First-principles data

At the PBEsol on r²SCAN+rVV10 geometries level, a freestanding (201)-oriented antipolar Pbca HfO2 thin film with a thickness of 7 cation layers (Miller indices referred to a 10.0 × 5.2 × 5.0 Å cell, clean surface) (remark: not checked against measurements) shows a specific surface energy (mean of both faces) of 1.60 J m⁻², a ΔE vs. bulk monoclinic (P21/c) of 568.7 meV per cation, an energy of the parent bulk crystal relative to the bulk monoclinic (P21/c) phase of 42.3 meV per cation and a size of the vacuum-level shift from one face to the other of 0.01 eV.

According to PBEsol on r²SCAN+rVV10 geometries, a free-standing (010) slab of monoclinic (P21/c) ZrO2 with 2 cation layers (uncovered surfaces) (remark: not checked against measurements; it may have no barrier to the lower form; only metastable) has a specific surface energy (mean of both faces) of 1.98 J m⁻², a ΔE vs. bulk monoclinic (P21/c) of 1658.5 meV per cation and a size of the vacuum-level shift from one face to the other of 0.07 eV.